Calculated properties

## CsRbGeCl4 in No. 107, +2% uniaxial strain along [110]
PBEsol results
theoretical band gap: 1.4 eV

## CdZn2S3 in No. 119
evGW0@r2SCAN results
theoretical band gap: 3.0 eV

## Sc3Al2N5 in No. 166, +1% biaxial strain in the (0001) plane
HSE06 results
theoretical band gap: 1.6 eV

## LiAuMoO4 in No. 82
DD-r2SCANH results
theoretical band gap: 3.8 eV

## zinc silicate phase III
N12 results
theoretical band gap: 3.3 eV
experimental value: Zn2SiO4 (willemite, R-3): band gap 5.4 eV

## NbTaCo in No. 74, on the lattice of NbTaV
PBEsol results
theoretical band gap: 0.0 eV

## Zr2Ti3WC6 in No. 123
r2SCAN+SOC results
theoretical band gap: 0.0 eV

## Na3In2GaO6 in No. 162, -2% uniaxial strain along [0001]
GW (G0W0 from r2SCAN) results
theoretical band gap: 4.3 eV

## TaTiSi2As2 in No. 99, on the lattice of TaVSi2As2
HISS results
theoretical band gap: 0.0 eV

## TiPt2Se3Te3 in No. 156, on the lattice of HfPt2Se3Te3
HSE12+SOC results
theoretical band gap: 0.0 eV

## Sc2PN in No. 123, at 4.5 GPa
PBEsol results
theoretical band gap: 0.0 eV

## IrCu2Al4 in No. 65
HSE12s+SOC results
theoretical band gap: 0.0 eV